Relaxed structures from a DFT study of these cases:
- interstitial O in Al3Sc (Pm-3m)
- interstitial O next to a vacancy of Sc in Al3Sc (Pm-3m)
- interstitial O next to a vacancy of Al in Al3Sc (Pm-3m)

They can include metastable forms and reference structures, such as a clean host or a free molecule. Learned potentials proposed many of the starting structures, and made any amorphous part.

A periodic cell (Al162OSc54), relaxed in r2SCAN:
217
Lattice="12.2612 0 12.2612 0 12.2612 12.2612 -12.2612 0 12.2612" pbc="T T T"
Sc 0.001 0.002 0.002
Sc 4.085 0.002 4.086
Al -2.037 2.026 4.083
Al 2.085 2.002 4.205
Al -6.134 -0.001 6.133
Al -4.092 2.042 6.136
Al 0.004 2.026 6.124
Sc -8.176 0.002 8.175
Sc -4.092 0.001 8.179
Al -6.132 2.043 8.174
Al -2.049 2.042 8.179
Al 2.044 2.043 8.171
Al 6.134 2.043 8.18
Sc -4.091 4.086 8.178
Sc 0 4.087 8.169
Al -2.047 6.134 8.185
Sc 0.001 8.178 8.178
Al -6.134 0.006 10.222
Al -2.046 -0.001 10.221
Al 2.043 0.001 10.219
Al 6.129 0.002 10.219
Al -4.087 2.043 10.22
Al 0 2.043 10.216
Al 4.086 2.044 10.219
Al 8.168 2.043 10.214
Al -6.13 4.086 10.217
Al -2.042 4.087 10.218
Al 2.044 4.087 10.216
Al 6.13 4.089 10.218
Al -4.086 6.132 10.217
Al 0 6.129 10.218
Al 4.088 6.133 10.221
Al -2.044 8.173 10.217
Al 2.044 8.174 10.22
Al 0.001 10.217 10.217
Sc -8.181 0.007 12.268
Sc -4.088 0.002 12.263
Sc 0 0 12.261
Sc 4.086 0.001 12.262
Al -6.129 2.047 12.267
Al -2.042 2.044 12.261
Al 2.043 2.044 12.262
Al 6.129 2.044 12.263
Sc -8.176 4.086 12.264
Sc -4.082 4.088 12.259
Sc 0.001 4.086 12.259
Sc 4.088 4.088 12.261
Al -6.128 6.132 12.258
Al -2.042 6.129 12.261
Al 2.043 6.129 12.261
Al 6.127 6.133 12.26
Sc -4.086 8.173 12.258
Sc -0.001 8.169 12.259
Sc 4.085 8.175 12.263
Al -2.045 10.215 12.258
Al 2.04 10.216 12.267
Al -6.129 0.006 14.308
Al -2.042 0 14.305
Al 2.043 0.001 14.305
Al 6.129 0.001 14.305
Al -4.079 2.044 14.305
Al 0.002 2.042 14.303
Al 4.086 2.044 14.305
Al 8.178 2.043 14.304
Al 12.144 2.002 14.264
Al -8.144 2.051 14.312
Al -6.11 4.087 14.3
Al -2.039 4.086 14.304
Al 2.045 4.085 14.303
Al 6.133 4.087 14.304
Al -8.147 6.145 14.306
Al -4.082 6.131 14.303
Al 0.001 6.126 14.304
Al 4.087 6.129 14.305
Al -2.044 8.169 14.303
Al 2.043 8.166 14.305
Al 6.129 8.174 14.305
Al 0 10.197 14.3
Al 4.081 10.216 14.308
Al -2.057 12.234 14.306
Al 2.036 12.231 14.312
O -11.089 2.915 15.176
Sc 4.088 0 16.349
Al -6.11 2.038 16.348
Al -2.039 2.042 16.347
Al 2.045 2.042 16.347
Al 6.133 2.043 16.348
Sc 0.002 4.085 16.346
Sc 4.089 4.086 16.347
Sc 8.18 4.087 16.348
Al -10.2 6.124 16.344
Al -2.04 6.127 16.348
Al 2.045 6.126 16.347
Al 6.13 6.129 16.348
Sc -4.087 8.174 16.35
Sc 4.089 8.169 16.35
Sc 8.17 8.178 16.347
Al -6.131 10.218 16.35
Al 2.049 10.197 16.348
Al 6.131 10.217 16.347
Sc -8.092 4.112 16.374
Sc -4.081 4.089 16.35
Sc 12.207 4.141 16.402
Al -6.112 6.141 16.356
Al 10.195 6.153 16.354
Sc -8.17 8.177 16.35
Sc -0.002 8.168 16.35
Al -2.054 10.199 16.356
Sc -0.025 12.179 16.374
Sc -4.09 12.257 16.35
Al -2.042 0 18.39
Al 2.043 0 18.39
Al -8.147 2.045 18.406
Al -4.082 2.042 18.392
Al 0.001 2.042 18.387
Al 4.087 2.044 18.39
Al -10.2 4.083 18.385
Al -6.112 4.095 18.402
Al -2.04 4.087 18.388
Al 2.045 4.086 18.387
Al 6.13 4.087 18.391
Al 10.195 4.093 18.414
Al -8.164 6.141 18.402
Al -4.078 6.135 18.396
Al 0 6.127 18.388
Al 4.087 6.129 18.39
Al 8.164 6.134 18.395
Al 12.255 6.153 18.414
Al -10.216 8.179 18.397
Al -6.128 8.179 18.397
Al -2.048 8.165 18.396
Al 2.045 8.169 18.392
Al 6.131 8.173 18.393
Al -8.173 10.221 18.394
Al -4.092 10.215 18.397
Al -0.008 10.199 18.402
Al 4.09 10.215 18.393
Al 8.175 10.217 18.393
Al 2.042 12.234 18.406
Al -2.054 12.251 18.402
Al 6.134 12.258 18.393
Al -2.044 2.042 20.43
Al 2.043 2.044 20.428
Sc -8.17 4.089 20.438
Sc -4.087 4.088 20.435
Sc -0.002 4.089 20.429
Sc 4.089 4.088 20.43
Al -10.216 6.136 20.44
Al -6.128 6.135 20.44
Al -2.048 6.135 20.426
Al 2.045 6.131 20.43
Al 6.131 6.132 20.434
Sc -8.175 8.179 20.44
Sc -4.092 8.179 20.44
Sc -0.001 8.174 20.435
Sc 4.09 8.173 20.434
Sc 8.171 8.177 20.439
Al -10.218 10.22 20.435
Al -6.134 10.221 20.44
Al -2.048 10.215 20.44
Al 2.044 10.214 20.441
Al 6.131 10.218 20.436
Al 10.217 10.217 20.434
Sc -0.002 12.257 20.438
Sc 4.09 12.258 20.441
Sc 8.175 12.258 20.434
Al 2.04 0.006 22.477
Al 0 2.038 22.459
Al 4.081 2.047 22.477
Al -2.054 4.095 22.46
Al 2.049 4.087 22.459
Al -4.092 6.135 22.477
Al -0.008 6.141 22.46
Al 4.09 6.132 22.476
Al -6.134 8.179 22.482
Al -2.048 8.179 22.477
Al 2.044 8.18 22.475
Al 6.131 8.174 22.479
Al -8.18 10.222 22.483
Al -4.091 10.221 22.482
Al -0.001 10.218 22.479
Al 4.085 10.219 22.48
Al 8.174 10.218 22.479
Al 10.216 12.258 22.476
Sc -0.025 4.112 24.441
Al -2.057 2.045 24.495
Al 2.036 2.051 24.492
Sc -4.09 4.089 24.518
Al -2.054 6.141 24.512
Al 2.042 6.145 24.495
Sc -4.092 8.179 24.523
Sc -0.002 8.177 24.518
Sc 4.09 8.18 24.519
Al -6.134 10.222 24.529
Al -2.046 10.221 24.521
Al 2.043 10.219 24.524
Al 6.129 10.219 24.525
Sc 8.168 12.258 24.519
Al -2.037 4.083 26.549
Al 2.085 4.205 26.525
Al 0.004 6.124 26.549
Al -4.092 6.136 26.564
Al -2.049 8.179 26.564
Al 2.044 8.171 26.565
Al 6.134 8.18 26.565
Al -4.087 10.22 26.566
Al 0 10.216 26.566
Al 4.086 10.219 26.566
Al 8.168 10.214 26.565
Sc 0 8.169 28.609
Al -2.042 10.218 28.61
Al 2.044 10.216 28.609
Sc -4.082 12.259 28.611
Sc 0.001 12.259 28.608
Al -2.047 8.185 30.656
Al 0 10.218 30.652
Sc -0.001 12.259 32.691

A periodic cell (Al162OSc53), relaxed in r2SCAN:
216
Lattice="12.2612 0 12.2612 0 12.2612 12.2612 -12.2612 0 12.2612" pbc="T T T"
Al -2.047 2.027 4.097
Al 2.027 2.027 4.095
Sc -0.002 4.077 4.077
Al 2.049 0 6.145
Al 6.13 0.001 6.13
Al -4.09 2.045 6.134
Al 0 2.049 6.145
Al 4.08 2.037 6.127
Al -2.042 4.087 6.131
Al 2.037 4.08 6.127
Al 0.001 6.13 6.13
Sc -4.087 -0.001 8.174
Sc 4.09 -0.001 8.18
Al -6.128 2.045 8.171
Al -2.044 2.046 8.179
Al 2.043 2.043 8.18
Al 6.131 2.042 8.174
Sc -0.001 4.09 8.18
Sc 4.085 4.085 8.169
Al -2.042 6.135 8.178
Al 2.042 6.131 8.174
Al -2.041 0.001 10.221
Al 2.046 0.002 10.221
Al 6.139 0.002 10.22
Al -8.164 2.027 10.214
Al -4.082 2.046 10.217
Al 0.002 2.046 10.221
Al 4.088 2.044 10.218
Al 8.186 2.039 10.227
Al -6.13 4.087 10.219
Al -2.042 4.09 10.219
Al 2.044 4.088 10.218
Al 6.128 4.086 10.214
Al -4.083 6.135 10.219
Al 0.002 6.139 10.22
Al 4.086 6.128 10.214
Al -2.03 8.19 10.232
Al 2.039 8.186 10.227
Sc 0.002 0.002 12.263
Sc 4.094 0.001 12.263
Sc 8.171 0.004 12.265
Al -6.116 2.049 12.262
Al -2.04 2.046 12.263
Al 2.045 2.045 12.263
Al 6.135 2.046 12.263
Sc -8.185 4.077 12.26
Sc -4.082 4.09 12.26
Sc 0.001 4.094 12.263
Sc 4.087 4.087 12.26
Al -6.131 6.13 12.262
Al -2.042 6.139 12.263
Al 2.046 6.135 12.263
Al 6.13 6.13 12.259
Sc -4.085 8.176 12.264
Sc 0.004 8.171 12.265
Al -1.983 10.278 12.271
O -11.201 1.06 13.321
Al -6.116 0 14.31
Al -2.04 0.002 14.307
Al 2.045 0.002 14.306
Al 6.135 0.002 14.308
Al -8.166 2.027 14.288
Al -4.081 2.043 14.304
Al 0.002 2.045 14.306
Al 4.086 2.044 14.306
Al 8.183 2.037 14.298
Al 12.156 2.019 14.28
Al -6.134 4.08 14.298
Al -2.043 4.088 14.305
Al 2.044 4.086 14.306
Al 6.128 4.084 14.306
Al -4.087 6.131 14.303
Al 0.002 6.135 14.308
Al 4.084 6.128 14.306
Al 8.171 6.134 14.306
Al -6.131 8.174 14.303
Al -2.035 8.186 14.3
Al 2.037 8.183 14.298
Al 6.134 8.171 14.306
Al -4.076 10.227 14.3
Al -0.007 10.259 14.289
Al 2.019 12.156 14.28
Al -2.003 12.254 14.289
Al -6.134 2.037 16.341
Al -2.043 2.044 16.349
Al 2.044 2.044 16.347
Al 6.128 2.045 16.345
Sc -8.184 4.077 16.338
Sc -4.092 4.085 16.346
Sc -0.001 4.087 16.349
Sc 4.087 4.087 16.348
Sc 8.178 4.082 16.343
Al -6.135 6.126 16.34
Al -2.047 6.128 16.348
Al 2.045 6.128 16.345
Al 6.13 6.13 16.345
Al 10.219 6.131 16.348
Sc -8.176 8.169 16.346
Sc -4.086 8.175 16.339
Sc 4.082 8.178 16.343
Al -6.133 10.214 16.348
Al 6.131 10.219 16.348
Sc 4.077 12.26 16.338
Sc -4.082 -0.001 16.352
Sc 0.001 0.001 16.355
Sc -0.002 8.164 16.359
Sc 8.175 8.175 16.353
Al -2.049 10.213 16.357
Al 2.027 10.214 16.358
Sc -0.025 12.236 16.434
Sc -4.097 12.259 16.359
Al -2.042 0.002 18.4
Al 2.046 0.002 18.396
Al -4.087 2.042 18.392
Al 0.002 2.046 18.396
Al 4.084 2.045 18.389
Al -6.135 4.079 18.387
Al -2.047 4.086 18.389
Al 2.045 4.084 18.389
Al 6.13 4.084 18.392
Al -8.183 6.126 18.387
Al -4.089 6.127 18.388
Al -0.003 6.13 18.392
Al 4.084 6.13 18.392
Al 8.178 6.133 18.394
Al -10.219 8.174 18.392
Al -6.134 8.172 18.388
Al -2.05 8.17 18.394
Al 2.045 8.171 18.395
Al 6.133 8.178 18.394
Al 10.219 8.178 18.396
Al -8.175 10.214 18.389
Al -4.091 10.212 18.394
Al -0.007 10.206 18.408
Al 4.087 10.219 18.392
Al 8.178 10.219 18.396
Al -6.131 12.259 18.392
Al -2.056 12.254 18.408
Sc -4.085 0.003 20.437
Sc 0.004 0.004 20.432
Al -2.035 2.039 20.447
Al 2.037 2.037 20.444
Sc -4.086 4.078 20.436
Sc -0.002 4.098 20.426
Sc 4.082 4.082 20.439
Sc 8.175 4.092 20.436
Al -6.134 6.127 20.433
Al -2.05 6.133 20.432
Al 2.045 6.134 20.433
Al 6.133 6.133 20.439
Sc -12.259 8.176 20.437
Sc -8.183 8.175 20.436
Sc -4.092 8.169 20.431
Sc -0.001 8.174 20.436
Sc 4.092 8.175 20.436
Sc 8.185 8.185 20.446
Al -10.222 10.227 20.447
Al -6.129 10.212 20.432
Al -2.048 10.213 20.444
Al 2.046 10.217 20.44
Al 6.135 10.219 20.439
Sc -8.164 12.259 20.426
Sc -0.002 12.26 20.438
Al -1.983 0.009 22.539
Al -0.007 2.028 22.52
Al -2.049 4.096 22.474
Al 2.027 4.097 22.476
Al -4.091 6.133 22.473
Al -0.007 6.147 22.467
Al 4.087 6.131 22.48
Al -6.129 8.17 22.473
Al -2.048 8.183 22.474
Al 2.046 8.179 22.478
Al 6.135 8.178 22.48
Al -8.165 10.213 22.474
Al -4.078 10.213 22.474
Al 0.001 10.221 22.482
Al 4.09 10.219 22.48
Al 8.19 10.232 22.493
Al -12.252 10.278 22.539
Al -10.234 12.254 22.52
Al -6.114 12.254 22.467
Al 2.019 2.019 24.418
Al -2.003 2.028 24.516
Sc -4.097 4.098 24.52
Sc -0.025 4.173 24.497
Al -2.056 6.147 24.515
Al 2.049 6.145 24.523
Sc -8.164 8.164 24.52
Sc -4.087 8.174 24.521
Sc -0.002 8.176 24.521
Sc 4.09 8.18 24.521
Al -6.114 10.206 24.515
Al -2.041 10.221 24.523
Al 2.046 10.221 24.524
Al 6.139 10.22 24.524
Al -10.234 10.259 24.516
Sc -8.088 12.236 24.497
Sc -4.085 12.26 24.521
Al -2.047 4.097 26.55
Al 2.027 4.095 26.55
Al -8.164 10.214 26.55
Al 0 6.145 26.571
Al 4.08 6.127 26.559
Al -2.044 8.179 26.569
Al 2.043 8.18 26.566
Al -4.082 10.217 26.569
Al 0.002 10.221 26.568
Al 4.088 10.218 26.567
Al 2.037 6.127 28.603
Sc -0.001 8.18 28.613
Al -2.042 10.219 28.612
Al 2.044 10.218 28.61
Sc 4.087 12.26 28.61
Al 0.002 10.22 30.661
Al -2.03 10.232 32.712

A periodic cell (Al161OSc54), relaxed in r2SCAN:
216
Lattice="12.2612 0 12.2612 0 12.2612 12.2612 -12.2612 0 12.2612" pbc="T T T"
Al -2.046 0.001 6.137
Al 2.047 -0.001 6.128
Al -4.078 2.044 6.13
Al 0.002 2.049 6.105
Al 4.076 2.045 6.123
Al -0.001 6.135 6.135
Sc -8.166 0.001 8.167
Sc -4.088 0 8.179
Sc 0 0.005 8.162
Sc 4.084 0 8.171
Sc 8.171 0 8.175
Al -6.128 2.045 8.173
Al -2.044 2.045 8.174
Al 2.043 2.045 8.172
Al 6.127 2.045 8.17
Sc -4.088 4.087 8.179
Sc 0 4.086 8.168
Sc 4.085 4.088 8.172
Al -2.043 6.133 8.178
Al 2.043 6.131 8.173
Sc -0.001 8.176 8.176
Al -6.129 0.002 10.22
Al -2.041 0.001 10.218
Al 2.037 0 10.215
Al 10.206 0.011 10.242
Al -4.08 2.044 10.22
Al -0.001 2.045 10.215
Al 4.077 2.045 10.214
Al 8.156 2.039 10.216
Al -6.127 4.088 10.219
Al -2.04 4.089 10.218
Al 2.041 4.088 10.216
Al 6.128 4.088 10.219
Al -4.087 6.131 10.218
Al 0.002 6.133 10.219
Al 4.086 6.13 10.216
Al 2.046 8.173 10.22
Al -0.001 10.215 10.215
Al 10.187 2.05 12.239
Sc -12.228 0.02 12.281
Sc -8.169 0.002 12.263
Sc -4.081 -0.001 12.261
Sc -0.001 0 12.261
Al -6.12 2.044 12.263
Al -2.041 2.045 12.262
Al 2.038 2.044 12.26
Al 6.106 2.05 12.263
Al -10.192 2.061 12.261
Sc -8.157 4.091 12.263
Sc -4.081 4.091 12.26
Sc 0.001 4.09 12.261
Sc 4.079 4.089 12.259
Sc 8.182 4.077 12.27
Al -6.129 6.131 12.263
Al -2.04 6.136 12.261
Al 2.043 6.132 12.262
Al 6.133 6.128 12.265
Sc 0.002 8.186 12.265
Sc 4.095 8.167 12.262
O 11.182 1.225 13.486
Al -10.192 0 14.322
Al -6.12 0.002 14.305
Al -2.041 0.001 14.306
Al 6.106 0.002 14.311
Al -8.139 2.044 14.305
Al -4.079 2.044 14.306
Al 0 2.044 14.305
Al 4.077 2.042 14.304
Al 8.121 2.042 14.304
Al -10.23 4.05 14.301
Al -6.119 4.086 14.307
Al -2.04 4.088 14.305
Al 2.041 4.087 14.305
Al 6.122 4.085 14.301
Al 10.204 4.11 14.327
Al -8.185 6.123 14.307
Al -4.08 6.132 14.306
Al 0.002 6.136 14.305
Al 4.085 6.129 14.305
Al -6.134 8.17 14.306
Al -2.04 8.182 14.303
Al 2.051 8.178 14.307
Al 6.133 8.173 14.306
Al 0.009 10.238 14.32
Al 4.079 10.22 14.308
Al -2.075 12.239 14.311
Sc 8.182 0.008 16.338
Al -10.23 2.04 16.311
Al -6.119 2.045 16.347
Al -2.04 2.044 16.349
Al 2.041 2.043 16.348
Al 6.122 2.04 16.346
Sc -8.169 4.083 16.344
Sc -4.08 4.089 16.35
Sc 0.001 4.088 16.349
Sc 4.086 4.088 16.349
Al -10.218 6.125 16.349
Al -6.128 6.13 16.346
Al -2.041 6.131 16.347
Al 2.044 6.129 16.35
Al 6.131 6.13 16.346
Sc -8.176 8.172 16.349
Sc -4.085 8.175 16.348
Sc 0.001 8.176 16.349
Sc 4.093 8.169 16.348
Sc -8.157 0.002 16.352
Sc -4.081 -0.001 16.352
Sc 0.001 0 16.351
Al 10.204 2.066 16.371
Sc 8.16 4.09 16.351
Sc 12.257 4.092 16.353
Al 10.213 6.134 16.352
Al -2.035 10.222 16.354
Al 2.055 10.214 16.358
Sc 0.011 12.255 16.376
Al -6.129 0.002 18.392
Al -2.04 0 18.397
Al 2.043 0 18.393
Al 6.133 0.003 18.389
Al -4.08 2.045 18.393
Al 0.002 2.044 18.397
Al 4.085 2.044 18.39
Al -10.218 4.088 18.386
Al -6.128 4.085 18.391
Al -2.041 4.086 18.392
Al 2.044 4.089 18.39
Al 6.131 4.084 18.391
Al 10.213 4.09 18.395
Al -8.174 6.129 18.39
Al -4.085 6.131 18.392
Al 0 6.13 18.392
Al 4.087 6.129 18.391
Al 8.176 6.132 18.393
Al -10.218 8.173 18.393
Al -6.129 8.175 18.391
Al -2.043 8.174 18.393
Al 2.046 8.172 18.392
Al 6.132 8.173 18.392
Al 10.218 8.178 18.394
Al -8.175 10.216 18.391
Al -4.086 10.221 18.391
Al 0.003 10.211 18.398
Al 4.09 10.216 18.392
Al 8.175 10.218 18.392
Sc 0.002 0.003 20.447
Al -2.04 2.042 20.443
Al 2.051 2.045 20.439
Sc -4.085 4.087 20.437
Sc 0.001 4.087 20.438
Sc 4.093 4.086 20.43
Al -6.129 6.13 20.436
Al -2.043 6.132 20.435
Al 2.046 6.131 20.433
Al 6.132 6.131 20.434
Sc -8.171 8.175 20.436
Sc -4.088 8.175 20.436
Sc 0.001 8.173 20.434
Sc 4.087 8.172 20.433
Sc 8.175 8.175 20.436
Al -10.215 10.22 20.434
Al -6.128 10.217 20.435
Al -2.043 10.218 20.434
Al 2.042 10.216 20.436
Al 6.127 10.216 20.434
Al 10.218 10.217 20.438
Al 4.079 2.046 22.481
Al 0.009 2.059 22.499
Al -2.035 4.093 22.483
Al 2.055 4.097 22.475
Al -4.086 6.13 22.482
Al 0.003 6.137 22.473
Al 4.09 6.13 22.477
Al -6.128 8.174 22.478
Al -2.043 8.173 22.48
Al 2.042 8.175 22.477
Al 6.127 8.172 22.477
Al 10.218 8.177 22.478
Al -8.165 10.218 22.479
Al -4.085 10.218 22.48
Al -0.001 10.218 22.479
Al 4.074 10.213 22.475
Al 8.166 10.211 22.473
Al -10.195 12.258 22.465
Al 6.11 12.256 22.469
Sc 0.011 4.114 24.516
Al -2.046 6.137 24.523
Al 2.047 6.128 24.522
Sc -4.088 8.179 24.522
Sc 0 8.162 24.527
Sc 4.084 8.171 24.523
Sc 8.171 8.175 24.522
Al -10.195 10.204 24.519
Al -6.129 10.22 24.524
Al -2.041 10.218 24.523
Al 2.037 10.215 24.523
Al 6.11 10.208 24.517
Al 10.206 10.242 24.534
Sc 8.087 12.241 24.502
Sc 4.077 12.257 24.519
Al -4.078 6.13 26.567
Al 0.002 6.105 26.571
Al -2.044 8.174 26.567
Al 2.043 8.172 26.568
Al -4.08 10.22 26.567
Al -0.001 10.215 26.567
Al 4.077 10.214 26.568
Al 8.156 10.216 26.561
Al 2.038 12.26 26.566
Sc -4.088 8.179 28.61
Sc 0 8.168 28.608
Al -6.127 10.219 28.61
Al -2.04 10.218 28.611
Al 2.041 10.216 28.61
Al 6.128 10.219 28.61
Sc 4.079 12.259 28.612
Al 0.002 10.219 30.655

A periodic cell (Al161OSc54), relaxed in r2SCAN:
216
Lattice="12.2612 0 12.2612 0 12.2612 12.2612 -12.2612 0 12.2612" pbc="T T T"
Sc -4.053 0.006 4.074
Sc 4.053 0.006 4.074
Al -2.031 2.059 4.101
Al 2.031 2.059 4.101
Sc 0 4.079 4.094
Al -6.122 0.003 6.125
Al 6.122 0.003 6.125
Al -4.075 2.042 6.129
Al 4.075 2.042 6.129
Al 0 2.056 6.14
Al -2.045 4.09 6.136
Al 2.045 4.09 6.136
Al 0 6.129 6.133
Sc -4.093 0 8.188
Sc 0 0.003 8.18
Sc 4.093 0 8.188
Al -6.131 2.044 8.174
Al -2.047 2.045 8.187
Al 2.047 2.045 8.187
Al 6.131 2.044 8.174
Sc -4.09 4.087 8.179
Sc 0 4.088 8.178
Sc 4.09 4.087 8.179
Al -2.045 6.13 8.174
Al 2.045 6.13 8.174
Al -6.139 0.003 10.224
Al -2.044 -0.001 10.227
Al 2.044 -0.001 10.227
Al 6.139 0.003 10.224
Al -4.087 2.044 10.224
Al 0 2.043 10.223
Al 4.087 2.044 10.224
Al -6.132 4.087 10.22
Al -2.044 4.088 10.222
Al 2.044 4.088 10.222
Al 6.132 4.087 10.22
Al -4.087 6.131 10.217
Al 0 6.131 10.216
Al 4.087 6.131 10.217
Sc -8.208 0.006 12.274
Sc 0 -0.001 12.266
Sc 8.208 0.006 12.274
Al -6.134 2.042 12.265
Al -2.044 2.044 12.265
Al 2.044 2.044 12.265
Al 6.134 2.042 12.265
Sc -8.17 4.087 12.262
Sc -4.085 4.088 12.26
Sc 0 4.092 12.264
Sc 4.085 4.088 12.26
Sc 8.17 4.087 12.262
Al -6.13 6.13 12.264
Al -2.043 6.133 12.261
Al 2.043 6.133 12.261
Al 6.13 6.13 12.264
Sc -4.086 8.174 12.261
Sc 0 8.186 12.256
Sc 4.086 8.174 12.261
Al -6.151 0 14.305
Al -2.048 -0.001 14.305
Al 2.048 -0.001 14.305
Al 6.151 0 14.305
Al -10.291 0.112 14.305
Al 10.291 0.112 14.305
Al -4.089 2.045 14.305
Al 0 2.047 14.305
Al 4.089 2.045 14.305
Al -8.152 2.066 14.305
Al 8.152 2.066 14.305
Al -10.226 4.036 14.305
Al 10.226 4.036 14.305
Al -6.125 4.087 14.305
Al -2.045 4.087 14.305
Al 2.045 4.087 14.305
Al 6.125 4.087 14.305
Al -4.084 6.13 14.305
Al 0 6.145 14.305
Al 4.084 6.13 14.305
Al -2.056 8.174 14.305
Al 2.056 8.174 14.305
Al -4.061 10.212 14.305
Al 0 10.165 14.305
Al 4.061 10.212 14.305
O 0 12.087 14.305
Sc 0 -0.001 16.344
Al -6.134 2.042 16.345
Al -2.044 2.044 16.344
Al 2.044 2.044 16.344
Al 6.134 2.042 16.345
Sc -8.17 4.087 16.347
Sc -4.085 4.088 16.349
Sc 0 4.092 16.346
Sc 4.085 4.088 16.349
Sc 8.17 4.087 16.347
Al -10.217 6.121 16.345
Al -6.13 6.13 16.346
Al -2.043 6.133 16.348
Al 2.043 6.133 16.348
Al 6.13 6.13 16.346
Al 10.217 6.121 16.345
Sc -8.172 8.174 16.348
Sc -4.086 8.174 16.348
Sc 4.086 8.174 16.348
Sc 8.172 8.174 16.348
Al -6.121 10.222 16.344
Al 6.121 10.222 16.344
Sc 0 8.186 16.354
Al -2.048 10.207 16.362
Al 2.048 10.207 16.362
Sc 0 12.247 16.464
Al -2.044 -0.001 18.382
Al 2.044 -0.001 18.382
Al -4.087 2.044 18.386
Al 0 2.043 18.386
Al 4.087 2.044 18.386
Al -6.132 4.087 18.389
Al -2.044 4.088 18.388
Al 2.044 4.088 18.388
Al 6.132 4.087 18.389
Al -8.172 6.129 18.391
Al -4.087 6.131 18.392
Al 0 6.131 18.393
Al 4.087 6.131 18.392
Al 8.172 6.129 18.391
Al -10.216 8.171 18.386
Al -6.129 8.174 18.391
Al -2.043 8.173 18.399
Al 2.043 8.173 18.399
Al 6.129 8.174 18.391
Al 10.216 8.171 18.386
Al -8.17 10.217 18.385
Al -4.086 10.223 18.395
Al 0 10.198 18.434
Al 4.086 10.223 18.395
Al 8.17 10.217 18.385
Al -2.057 12.258 18.431
Al 2.057 12.258 18.431
Sc -4.093 0 20.422
Sc 0 0.003 20.43
Sc 4.093 0 20.422
Al -2.047 2.045 20.422
Al 2.047 2.045 20.422
Sc -4.09 4.087 20.431
Sc 0 4.088 20.431
Sc 4.09 4.087 20.431
Al -6.131 6.131 20.435
Al -2.045 6.13 20.435
Al 2.045 6.13 20.435
Al 6.131 6.131 20.435
Sc -8.171 8.174 20.432
Sc -4.09 8.174 20.439
Sc 0 8.168 20.447
Sc 4.09 8.174 20.439
Sc 8.171 8.174 20.432
Al -6.131 10.218 20.435
Al 6.131 10.218 20.435
Al -2.046 10.216 20.45
Al 2.046 10.216 20.45
Al -4.075 2.042 22.481
Al 4.075 2.042 22.481
Al 0 2.056 22.47
Al -2.045 4.09 22.474
Al 2.045 4.09 22.474
Al -4.09 6.129 22.48
Al 0 6.129 22.476
Al 4.09 6.129 22.48
Al -10.218 8.173 22.472
Al -6.132 8.174 22.48
Al -2.045 8.171 22.485
Al 2.045 8.171 22.485
Al 6.132 8.174 22.48
Al 10.218 8.173 22.472
Al -8.175 10.223 22.475
Al -4.091 10.217 22.486
Al 0 10.215 22.489
Al 4.091 10.217 22.486
Al 8.175 10.223 22.475
Al -2.031 2.059 24.508
Al 2.031 2.059 24.508
Sc 0 4.079 24.516
Al -2.044 6.121 24.526
Al 2.044 6.121 24.526
Sc -4.089 8.174 24.523
Sc 0 8.159 24.529
Sc 4.089 8.174 24.523
Al -10.213 10.207 24.509
Al -6.14 10.222 24.527
Al -2.044 10.215 24.527
Al 2.044 10.215 24.527
Al 6.14 10.222 24.527
Al 10.213 10.207 24.509
Sc -4.093 12.26 24.526
Sc 4.093 12.26 24.526
Al -4.075 6.123 26.566
Al 0 6.084 26.566
Al 4.075 6.123 26.566
Al -6.132 8.179 26.566
Al -2.046 8.169 26.566
Al 2.046 8.169 26.566
Al 6.132 8.179 26.566
Al -4.088 10.215 26.566
Al 0 10.21 26.566
Al 4.088 10.215 26.566
Sc 0 8.159 28.603
Al -2.044 10.215 28.605
Al 2.044 10.215 28.605
Sc -4.093 12.26 28.606
Sc 4.093 12.26 28.606
Al 0 10.215 30.643
Sc 0 8.168 32.685
Al -2.046 10.216 32.682
Al 2.046 10.216 32.682
Al 0 10.198 34.698
Al -2.057 12.258 34.701
Al 2.057 12.258 34.701
Sc 0 12.247 36.668
